1. wurtzite aluminum nitride (space group P6₃mc, No. 186), defect pair of an Al-site vacancy and Al-site Mg (V_Al–Mg_Al), charge -1, spin 3/2, about Cs symmetry, nucleus: N with 3 Al at 1.84 Å, 3.23 Å from the atom with the most spin: PBEsol on HSE06 geometries isotropic hyperfine parameter A_iso of ¹⁴N 7.53 MHz, dipolar hyperfine coupling T of ¹⁴N (A∥ = A_iso + 2T) 6.17 MHz, ¹⁴N NQCC 2.51 MHz, net unpaired spin inside the atomic Voronoi polyhedron 0.420 electrons
2. amorphous SnO2, reaction Sn-O + H2O → Sn-OH + H-O of one molecule with one Sn-O bond, at one 1.97 Å bond picked for a low product, with the attacked Sn bonded to 5 O, and the leaving O to 2 Sn at an angle of 142° to the bond: r2SCAN+rVV10 (remark: a learned potential made the glass) computed supercell bandgap at the Γ point prior to insertion of the molecule 1.26 eV, computed Γ-point band gap of the supercell in the pre-reaction complex 1.36 eV
3. combined attack of HF and H₃O⁺ on an InCl₂(H₂O)-NHIn(OH)₂(H₂O) cluster representing InN with In–N bond rupture in aqueous medium, 3 additional explicit water molecules, 1 M preassociated etchant, incoming ligand binds to the metal first: ωB97M-V/SMD//B3LYP-D4 (remark: this method missed its lab check; the metal has fewer neighbors than in many solids, so may react far more easily than its film; the metal may hold too few waters; ωB97M-V's barriers on metals are below measured ones; forms with a further bridge, which can be much lower, were left out) activation free energy at 25 °C (largest rise from the reactants or any earlier minimum) 63.6 kJ mol⁻¹, log10 k (Eyring, per bond, k in s⁻¹, 25 °C, 1 M preassociated etchant) 1.7
4. wurtzite beryllia (space group P6₃mc, No. 186), defect pair of O-site F and O-site F (F_O–F_O), most stable geometry for each charge state: HSE06 (remark: not checked against measurements) relaxation volume in charge state 0 8.6 Å3, rate of change of formation energy with (001) in-plane biaxial tensile strain at charge 0 -308 meV/%, lowest slope of formation energy vs. tensile strain among defect orientations, uniaxial stress along [100], charge 0 -155 meV/%, strain derivative of the defect formation energy for uniaxial stress along [100] (tensile strain positive), charge state 0, maximum over defect orientations -91 meV/%
5. aminated m-HfO₂(001) (3.8 μ-NH₂ nm⁻², 3.8 μ-OH nm⁻²), W atom (in C6O6W; bonded to 6 C) of reacted W(CO)6 (turned into C6H2NO6W (with NH2 from the slab, on Hf)), surface concentration Γ = 0.95 nm⁻²: HSE06 ΔSCF on r2SCAN+rVV10 geometries (remark: its lab check passed, but had no case like this; the surface is metastable, as it has a lower form; its calibration, in a metal, may not carry over; other products may be lower; less sure for a transition metal in a compound) EB(W 4f7/2) (adsorbate-free surface E_vac = 0, calibrated to one experimental line) 35.64 eV
6. gas-phase proton-transfer reaction Si(OCH₃)₄ + HCl → SiCl(OCH₃)₃ + CH₃OH: r2SCAN-D4//ωB97X-D3(BJ) ΔHr(T = 298 K) 10.0 kJ mol⁻¹
7. 4H-SiC (space group P63mc), vacancy of Si next to interstitial F, on the hexagonal site of Si, net spin 0 μB at charge +1 and 1 μB at charge 0: HISS + one-dimensional multiphonon theory with HSE06 coupling (remark: the same atoms are lower as another defect; the spin is unsure; such values missed their lab check badly, and real capture can be far faster) direct multiphonon hole capture cross-section at 300 K, charge state 0 1.8e-14 cm²
8. adsorbed CF₃CHCHC(CF₃)O → adsorbed CF₃CCHC(CF₃)O + adsorbed H on θ-CuAl₂(101) with Al/Cu termination: harmonic transition-state theory on r2SCAN+rVV10//rev-vdW-DF2 (remark: the same calculation in rev-vdW-DF2 missed its lab check on barriers; the surface itself rearranges) log10 of the forward rate constant in s⁻¹ at 200 °C -0.4, log10 of the forward rate constant in s⁻¹ at 300 °C 2.0, log10 of the forward rate constant in s⁻¹ at 400 °C 3.7
9. Ga-Zn-O in the amorphous phase (Ga:Zn at. ratio 2:1), Ga atom (with a share of the trapped electrons; neighbours O at 1.88, 1.88 and 1.89 Å; nearest metal Ga at 2.39 Å; 1.35 Å from the defect) at an O vacancy (charge 0; the missing O was bonded to 3 Ga; nearest metals Ga at 1.4 Å, Ga at 1.9 Å, Ga at 2.7 Å, Zn at 3.2 Å and Ga at 3.5 Å): LAK on r2SCAN geometries (remark: such values missed their lab check; a learned potential made the glass) NQCC C_Q for Ga-71 -20.5 MHz, asymmetry parameter η of the electric field gradient tensor 0.40
10. AbC BaC-stacked HfSSe on SnS₂, with HfSSe ordered S-Hf-Se from the bottom, stacking listed bottom to top, anions in uppercase, layers strained to a common in-plane lattice constant: rev-vdW-DF2 (remark: not checked against measurements) dipole potential step (upper vacuum relative to lower vacuum) 7.2 mV, rigid-layer shear mode frequency 17.0 1/cm, rigid-layer compressional mode frequency 32.3 1/cm
11. hydroxylated α-cristobalite SiO₂(101) with 4.9 single silanols per nm², etch step (*CH2)2(*O)SiF + HF(g) + NH3(g) → (*CH2)(*O)SiF2 + *CH3 + NH3(g) (HF breaking the Si-C back bond, with NH3 as the proton's relay; CH2 in place of two of the site's O neighbours), 1.63 nm² supercell: r2SCAN+rVV10 (remark: a proton is already shared or passed in the adsorbed state) zero-point correction to the co-adsorption energy of both molecules before reaction 0.22 eV
12. aqueous-phase silicon–germanium bond oxidation of SiH₃-GeH₃ (a model cluster for SiGe) with H₂O₂ as the oxidant and F⁻ present, stepwise oxidation mechanism, with 3 additional explicit waters, etchant as a preformed complex at 1 M: ωB97M-V/C-PCM//B3LYP-D4 (remark: this method missed its lab check) reactant-complex free energy at 25 °C, referenced to the free reactants 32.7 kJ mol⁻¹, first transition-state Gibbs energy referenced to infinitely separated reactants (silicon–oxygen bond formation and 2 hydrogen transfers, 25 °C) 72.8 kJ mol⁻¹, G(adduct intermediate) − G(separated reactants) at 25 °C 62.2 kJ mol⁻¹, ΔG‡ of TS2 measured from the separated reactants at 25 °C (Ge–O formation with Si–Ge and O–O scission and H transfer) 95.1 kJ mol⁻¹, Gibbs energy ΔG of the post-reactive complex relative to the reactants at infinite separation (25 °C) -389.9 kJ mol⁻¹
13. aqueous Si-Ge scission with HF₂⁻ as the etching species (Si(GeH₃)(OH)₂-GeH₃ cluster for SiGe), plus 4 explicit H2O, etchant conc. 1 M, proceeding associatively: ωB97M-V/SMD//B3LYP-D4 (remark: this method missed its lab check; ωB97M-V's barriers for Ge and SiGe are far above those from measured etch rates) ΔE‡_elec(gas) contribution to ΔG‡ (25 °C) -104.9 kJ mol⁻¹, contribution of implicit solvation to the free energy of activation at 25 °C 80.5 kJ mol⁻¹, zero-point vibrational energy (ZPVE) contribution to the Gibbs energy of activation at 25 °C 10.7 kJ mol⁻¹, thermal enthalpy component of the free energy barrier at 25 °C -2.3 kJ mol⁻¹, entropic component of the activation free energy (−TΔS, 25 °C) 59.1 kJ mol⁻¹
14. Cu2O (space group Pn-3m), interstitial H, net spin 0 μB at charge +1 and 1 μB at charge 0, in a metastable form at charge 0: r2SCAN ΔQ in the one-dimensional configuration coordinate diagram (+1/0) 15.15 amu^½ Å, maximum atomic displacement between charge states +1 and 0 1.08 Å
15. O vacancy with added H and F near the a-HfO₂/a-SiO₂ interface, a-HfO₂ side of interface 1, d = 0.3 Å: HSE06 (remark: one site in one model) total spin magnetic moment (q = -1) 1 μ_B, largest atomic Hirshfeld spin population, on Hf, charge state -1 0.36 μ_B
16. La migration along the Σ5 (210)[001] symmetric tilt grain boundary in fcc Rh: PBEsol (remark: the same calculation in r2SCAN missed its lab check; may depend on the cell's width) lanthanum interstitial or interstitialcy migration barrier in the [001] direction 1.99 eV, lanthanum interstitial or interstitialcy migration barrier in the [12̄0] direction 1.99 eV
17. In-Zn-O in the amorphous phase (In:Zn at. ratio 5:1), Zn atom (bonded to 4 O; 3.56 Å from the defect) at an O vacancy holding one H (charge +1; as H on metal; the missing O was bonded to 4 In; nearest metals In at 2.0 Å, In at 2.4 Å, In at 2.4 Å, In at 2.9 Å and In at 3.4 Å): r2SCAN (remark: not checked against measurements; a learned potential made the glass; without the cell's charged background, about 0.2 eV higher per unit of positive charge; with the core hole its sign may differ) Zn 1s binding energy shift without final-state effects, relative to the Zn average in the defect-free film -0.20 eV, ΔEB(Zn 1s, initial state) with respect to the same site in the defect-free cell -0.02 eV
18. a-In–Ga–Zn–O with cation ratio In:Ga:Zn = 2:1:1, Ga atom (with a share of the trapped electrons; neighbours O at 1.93, 1.93, 2.00 and 2.27 Å; nearest metal Ga at 2.56 Å; 1.59 Å from the defect) at an O vacancy (charge 0; the missing O was bonded to 1 In, 2 Ga and 1 Zn; nearest metals Ga at 1.6 Å, Ga at 1.6 Å, In at 2.2 Å, Zn at 2.4 Å and In at 3.7 Å): r2SCAN (remark: a learned potential made the glass) increase in s-electron count within the atomic sphere relative to the same atom without the defect 0.07
19. Al (space group Fm-3m), interstitial He, most stable site, He next to 6 Al: r2SCAN minimum He-Al distance 2.19 Å, shortest distance from He to any Al site of the undistorted host lattice 1.99 Å
20. gaseous BOF2, name: difluorooxoboron: binary-encounter-Bethe (BEB) theory on Hartree-Fock orbitals with an ωB97M-V threshold (remark: this method missed its lab check) σ_max (total electron-impact ionization) 4.31 Å²
21. gaseous TeHEt, name: ethylhydridotellurium: binary-encounter-Bethe (BEB) theory on Hartree-Fock orbitals with an ωB97M-V threshold (remark: this method missed its lab check) σ_max (total electron-impact ionization) 11.3 Å²
22. gaseous GaMe2(NEt2), name: (diethylamido)dimethylgallium: binary-encounter-Bethe (BEB) theory on G0W0 levels//ωB97X-D3(BJ) (remark: not checked against measurements) total electron-impact ionization cross section at 10 eV 0.367 Å², total electron-impact ionization cross section at 12 eV 1.12 Å², total electron-impact ionization cross section at 15 eV 3.49 Å², total electron-impact ionization cross section at 20 eV 8.99 Å², total electron-impact ionization cross section at 30 eV 16.8 Å², total electron-impact ionization cross section at 50 eV 23.0 Å²
23. hydrolysis of the Zr–O bond in the ZrO₂ cluster model Zr(OH)₃-OZr(OH)₃ by H2O in aqueous solution, hydrolysis in pure water, 4 additional explicit water molecules: ωB97M-V/SMD//B3LYP-D4 (remark: this method missed its lab check; the metal has fewer neighbors than in many solids, so may react far more easily than its film; the metal may hold too few waters; ωB97M-V's barriers on metals are below measured ones; forms with a further bridge, which can be much lower, were left out) ΔE‡_elec(gas) contribution to ΔG‡ (25 °C) 39.4 kJ mol⁻¹, contribution of implicit solvation to the free energy of activation at 25 °C 15.6 kJ mol⁻¹, zero-point vibrational energy (ZPVE) contribution to the Gibbs energy of activation at 25 °C -4.0 kJ mol⁻¹, thermal enthalpy component of the free energy barrier at 25 °C -1.7 kJ mol⁻¹, entropic component of the activation free energy (−TΔS, 25 °C) 1.8 kJ mol⁻¹
24. SiH₂I₂* → SiH₂I* + I* step on IrSi(011) with Si termination, axes b < a < c, and 8.9 Cl per nm² preadsorbed, supercell area of 1.57 nm²: optB88-vdW//rev-vdW-DF2 (remark: the same calculation in rev-vdW-DF2 missed its lab check on clean surfaces' barriers; any barrier to entering the layer is left out; DFT didn't follow the whole path) apparent activation barrier, referenced to the gas-phase reactant 0.40 eV
25. the reaction SiH2Cl2* → SiHCl2* + H* on Ru/Si-terminated CsCl-type RuSi(110) precovered with 7.2 Cl per nm², 0.97 nm² cell: harmonic transition-state theory on optB88-vdW//rev-vdW-DF2 (remark: the same calculation in rev-vdW-DF2 missed its lab check on clean surfaces' barriers; the layer rearranges into a higher form than its reference, and a lower one may exist; the surface itself rearranges) log10 of the forward rate constant in s⁻¹ at 200 °C 11.4, log10 of the forward rate constant in s⁻¹ at 300 °C 11.7, log10 of the forward rate constant in s⁻¹ at 400 °C 12.0
26. H diffusion along the Σ5 (001) twist grain boundary in fcc Ir: RPBE (remark: the same calculation in r2SCAN missed its lab check) segregation energy from the energetically most favorable site in bulk iridium (negative if exothermic) -0.63 eV
27. monoclinic zirconium dioxide (space group P2₁/c, No. 14), defect pair of Zr-site Si and O-site N (Si_Zr–N_O), charge -1, at a 4-fold site of O, C1 symmetry, local vibrational mode: the 3rd highest of 3, shared by the defect's Si and N: r2SCAN (remark: may lie within the host's longitudinal optical band) fraction of the mode's kinetic energy localized on the defect's Si atom 0.32, fraction of the mode's kinetic energy localized on the defect's N atom 0.24, fraction of the mode's kinetic energy on one O atom 1.69 Å from the defect Si atom 0.23, fraction of the mode's kinetic energy on one O atom 1.67 Å from the defect Si atom 0.04
28. cubic aluminum antimonide (space group F4̄3m, No. 216), pure shear stress on the (111) plane in the [112̄] direction: r2SCAN ΔV/V0 at shear strain γ = 1.4% 0.0 %, ΔV/V0 at shear strain γ = 3.5% 0.0 %, ΔV/V0 at shear strain γ = 7% -0.1 %, ΔV/V0 at shear strain γ = 10.5% -0.3 %, ΔV/V0 at shear strain γ = 14% -0.6 %, ΔV/V0 at shear strain γ = 17.5% -0.9 %
29. pristine Ru(0001), band of the bend of CH bonded to two C and Ru (mixed with the C-C stretch of CH bonded to two C and Ru; the 5th highest in wavenumber of 7 such; one mode per cell) at the reacting site after the step RuCp2 → Ru(C5H5)* + C5H5*, 1.0 nm² surface cell: r2SCAN+rVV10 (remark: the product may have lower forms) weight of the assigned motion in the band 44 %
30. a-InGaZnO₄ model prepared by cooling at 270 K/ps, Zn atom (bonded to 4 O; 3.34 Å from the defect) at interstitial H (charge -1; as a hydroxyl; nearest metals In at 2.4 Å, In at 2.6 Å, Zn at 2.6 Å, Zn at 2.8 Å and Ga at 2.9 Å): LAK on r2SCAN geometries (remark: such values missed their lab check; a learned potential made the glass; it may ionize in a larger cell; metals trap two of the electrons, and in HSE06 such forms are almost never as stable as charge +1; includes a lasting rearrangement of the glass) C_Q (e²qQ/h) of ⁶⁷Zn -24.1 MHz
31. S substituting for Al at the metastable form of the coincidence interface of IrAl(110) with O-terminated α-quartz SiO₂(0001), areal solute density 1/1.27 nm⁻², commensurate 10:6 surface cells, θ = 0°, ε(SiO₂) = 1.4%, -0.6%: PBEsol (remark: not checked against measurements; an idealized interface, with no sites tried inside the SiO2; the partner has distorted; the clean interface may be only metastable; the solute relaxes over 1 Å off that site) lowest segregation energy, referenced to a substitutional site in bulk IrAl (negative values favour segregation) -2.48 eV
32. Ga-Zn-O in the amorphous phase (Ga:Zn at. ratio 5:1), O atom (bonded to 2 Ga and 1 Zn; 2.87 Å from the defect) at an O vacancy (charge 0; the missing O was bonded to 2 Ga and 1 Zn; nearest metals Ga at 1.3 Å, Zn at 1.8 Å, Ga at 2.4 Å, Ga at 2.9 Å and Zn at 3.5 Å): HSE06 on r2SCAN geometries (remark: such values missed their lab check; a learned potential made the glass) ¹⁷O C_Q 6.19 MHz